Calculated properties

When ordered Ga0.5In0.5As0.75Sb0.25 (space group Fmm2) is calculated with DFT-r2SCAN, the frequency of the highest optical mode at Γ in the computed cell is 238.8 cm-1.
We ran DFT-r2SCAN on Al1 Co1 Ir1 Ta1 (space group R3m) (-3% (110) biaxial strain) and found that its frequency of the highest optical mode at Γ in the computed cell is 353.2 cm-1, its largest on-site spin moment is 1.611 Bohr magnetons, its E_strain is 37.54 meV atom⁻¹ and its direction-averaged in-plane stress σip (positive for tension) is -14.72 GPa.
When ordered Mg0.25Cd0.25Zn0.5Te (space group P-42m) is calculated with DFT-r2SCAN, the frequency of the highest optical mode at Γ in the computed cell is 264.9 cm-1.
We ran PET-OMAD-S (machine-learned potential) on Ag5 Hf1 (space group P4/mmm) and found that its frequency of the highest optical mode at Γ in the computed cell is 174.6 cm-1.
We ran DFT-HSE06 on Ge1 Li2 S2 Se2 Th1 (space group P2/m) and found that its frequency of the highest optical mode at Γ in the computed cell is 304.4 cm-1.
We ran DFT-r2SCAN on Br1 F1 Rb1 (space group I4/mmm) and found that its frequency of the highest optical mode at Γ in the computed cell is 288.4 cm-1.
We ran DFT-r2SCAN on Ga2 S2 Se1 (space group Imm2) and found that its frequency of the highest optical mode at Γ in the computed cell is 347.4 cm-1.
When alpha-hafnium nitride bromide is calculated with r2SCAN+D3(BJ), the frequency of the highest optical mode at Γ in the computed cell is 796.9 cm-1.